Simulation summary

GGA-PBEsol gives a neutral N vacancy in Ti2AlN in Cmcm (under -0.5% of biaxial strain in the (10-10) plane (on the ordered crystal's own axes), 32-atom cell, from the pure elements) a ΔEf of 4.98 eV.
GGA-PBEsol gives a neutral Zr-on-Al antisite in Zr2AlC MAX phase in P63/mmc (32-atom cell, from the pure elements) a ΔEf of 0.91 eV.
GGA-PBE gives the V_{As}⁰ defect (site 1 of 6) in Al2 As6 Ga5 P1 in R3m (42-atom host supercell, chemical potentials taken from the elemental phases) a ΔEf of 3.10 eV.
GGA-PBE predicts that a neutral O vacancy (site 4 of 4) in HfTiO4 in P21 (24-atom cell, from the pure elements) has a ΔEf of 5.01 eV.